Calculated properties

We ran r²SCAN+rVV10//rev-vdW-DF2 on an adlayer of atomic Cu on Al/Cu-terminated θ-CuAl2(101) (cell cross-section 1.41 nm^2) (remark: not checked against measurements; the surface itself rearranges; at best metastable in rev-vdW-DF2; lies above a mixture of thinner and denser layers in rev-vdW-DF2; may be far too high, as forms that rebuild the surface were set aside) and found that its mean formation energy per adsorbate (14.9 per nm², against Cu(s)) is 0.20 eV and its mean formation energy per adsorbate (21.3 per nm², against Cu(s)) is 0.11 eV.

We ran rev-vdW-DF2 on atomic P adlayer on Rh(100) (cell cross-section 1.16 nm^2) and found that its mean formation energy per adsorbate (0.9 per nm², against PH3(g) and H2(g)) is -2.98 eV, its mean formation energy per adsorbate (2.6 per nm², against PH3(g) and H2(g)) is -2.98 eV, its mean formation energy per adsorbate (5.2 per nm², against PH3(g) and H2(g)) is -2.90 eV, its mean formation energy per adsorbate (6.0 per nm², against PH3(g) and H2(g)) is -2.87 eV, its mean formation energy per adsorbate (7.7 per nm², against PH3(g) and H2(g)) is -2.60 eV and its mean formation energy per adsorbate (8.6 per nm², against PH3(g) and H2(g)) is -2.39 eV.